## W3VCN [Imm2], -3% biaxial strain in the (010) plane
HSE06 hybrid DFT results
volume per atom: 11.0 Å³ per atom

## Ti3C2N [P-3m1]
r²SCAN+SOC results
volume per atom: 9.9 Å³ per atom

## HfTi3C2N2 [I4/mmm]
rev-vdW-DF2 results
volume per atom: 10.4 Å³ per atom

## In4GaAsSb4 [Imm2], at p = 6 GPa
PBE0 results
volume per atom: 29.3 Å³ per atom

## Zr2S4Br3Cl [P1]
SevenNet-0+D3(BJ) (machine-learned potential) results
volume per atom: 24.4 Å³ per atom

## VNb [Fd-3m]
HSE06 hybrid DFT results
remark: doubtful: a missing or small moment may come from starting with too little spin, or none
volume per atom: 15.5 Å³ per atom

## La2IrAg [P21/m]
vdW-DF-C09 results
volume per atom: 25.2 Å³ per atom

## Ti3Si5 [P-62m]
MS0 results
volume per atom: 14.4 Å³ per atom

## Ta2ZnAl [Amm2]
SevenNet-0 (machine-learned potential) results
remark: doubtful: it relaxed to a cell whose proportions differ from the given one's by over 8%
volume per atom: 16.5 Å³ per atom

## Cu3AgGe2S4Te2 [P1]
r2SCAN meta-GGA results
volume per atom: 21.9 Å³ per atom

## BeZn2STe2 [P63mc], biaxially strained by -3% in the (11-20) plane
DFT (PBEsol) results
volume per atom: 22.2 Å³ per atom

## MgIn2Se3S [P1]
DFT (PBEsol) results
volume per atom: 27.1 Å³ per atom